{"formula": "BaSrHf2O6", "sg": "P4/mmm", "xc": "LDA", "calculated band gap [eV]": 3.5}
{"formula": "CoNi", "sg": "P63/mmc", "xc": "PBEsol", "calculated band gap [eV]": 0.0}